Computed values

Formula & Symmetry & Method & Remark & Result \\
\hline
MnSbO2I & P21/m & DFT-LDA & not the ground state; doubtful: it includes the strain energy of another functional's geometry & E$_{form}$ -1.23 eV atom⁻¹ \\
GaAl2PAs2 & P3m1 & hybrid DFT (HSE06) & - & theoretical band gap E$_{g}$ 1.96 eV \\